When the (001) surface of Ti3Cr2N5 in Immm (14.6 Å film) is calculated with DFT (r2SCAN), the net spin moment is 0.5 μB/atom.